DFT results

Q: What does r2SCAN give for BaCa6O(PO4)4 (R-3m)?
A: The elastic constant C11 is 176 GPa, the elastic constant C12 is 74.3 GPa, the elastic constant C13 is 58.1 GPa, the elastic constant C33 is 163 GPa, the elastic constant C44 is 52.2 GPa and the elastic constant C14 is -14.3 GPa.

Task: estimate the r2SCAN result for triclinic AuCu3F8 (P-1, triclinic).
Answer: elastic constant C11 55.1 GPa, elastic constant C12 37.3 GPa, elastic constant C13 18.0 GPa, elastic constant C22 108 GPa, elastic constant C23 17.8 GPa and elastic constant C33 19.3 GPa

Task: estimate the r2SCAN result for trigonal AlF2Na5O8P2 (P-3, trigonal).
Answer: elastic constant C15 -4.3 GPa

Q: What does r²SCAN+rVV10 give for monoclinic Bi2LaS6Sr (P2_1/c, monoclinic)?
A: The elastic constant C44 is 27.9 GPa, the elastic constant C55 is 44.9 GPa, the elastic constant C66 is 19.2 GPa, the elastic constant C15 is 0.0 GPa, the elastic constant C25 is 1.0 GPa and the elastic constant C35 is 1.9 GPa.

Task: estimate the r2SCAN result for β-AgCuO4P.
Answer: elastic constant C11 87.0 GPa, elastic constant C12 68.2 GPa, elastic constant C13 57.2 GPa, elastic constant C22 121 GPa, elastic constant C23 62.5 GPa and elastic constant C33 108 GPa

Q: What does r2SCAN give for tetragonal AgAlHg2S4 (I-42m, tetragonal)?
A: The elastic constant C11 is 79.4 GPa, the elastic constant C12 is 57.0 GPa, the elastic constant C13 is 56.5 GPa, the elastic constant C33 is 72.5 GPa, the elastic constant C44 is 22.7 GPa and the elastic constant C66 is 26.0 GPa.

Task: estimate the r2SCAN result for monoclinic B2Ba3O6 (C2/m, monoclinic).
Answer: elastic constant C44 22.4 GPa, elastic constant C55 39.1 GPa, elastic constant C66 25.2 GPa, elastic constant C15 24.9 GPa, elastic constant C25 0.2 GPa and elastic constant C35 -2.8 GPa

Q: What does r²SCAN+rVV10 give for orthorhombic Ba2MgSb2 (Cmc2_1, orthorhombic)?
A: The elastic constant C44 is 15.3 GPa, the elastic constant C55 is 25.6 GPa and the elastic constant C66 is 27.0 GPa.